compound, case, method, remark, ETS − E(separately adsorbed products) [eV]
the reaction CHCCHCC* → CHCC* + CHC* on Al/Ir-terminated IrAl(110) precovered with 15.6 Al per nm², 1.02 nm² cell, r2SCAN+rVV10//rev-vdW-DF2, "the same calculation in rev-vdW-DF2 missed its lab check on clean surfaces' barriers; the surface itself rearranges; the barrier may be too high, as the path starts above the reactants' lowest state; the products may have a lower form, or attract", 0.63